Calculated properties

Measurements on B (phase not stated) find a density of 2.34 g/cm³ (at STP) and a cohesive energy of 582 kJ/mol (atomisation enthalpy at 298 K). With r²SCAN, we obtain for rhombohedral boron (#155) (non-spin-polarized) a volumetric mass density of 2.40 g/cm³, a cohesion energy of 5.66 eV/atom and a total DOS at the Fermi energy of 0.143 per eV per atom.